Simulation summary

formula & space group & system & functional & remark & substitutional energy [eV] \\
\hline
Sc3Au2Ga4 & C2/m, monoclinic & point defect Si(Ga) (next to 1 Au and 2 Ga), sublattice concentration 1/16 & BEEF-vdW & doubtful: it includes the strain energy of another functional's geometry & 0.26 \\
TaPtSe2Te2 & P-3m1, trigonal & point defect P(Se), sublattice concentration 1/8 & rVV10 & - & 0.35 \\
CsRb2YI6 & R3, rhombohedral & point defect Te(I) (site 1 of 2), sublattice concentration 1/18 & HSE06 hybrid DFT & - & 2.17 \\
La3Pd2Ni7 & C2/m, monoclinic & point defect Au(Pd), sublattice concentration 1/6 & PET-OMat-S (machine-learned potential) & - & 0.07 \\